DFT results

TiTaAl [P63/mmc], (10-10) surface, 15.8 Å film
functional: EAM (force field)
surface energy σ: 1.27 J/m²

Ca2CuGe2 [C2/m], (010) surface, 4.3 Å film
functional: GGA-PBEsol
surface energy σ: 1.08 J/m²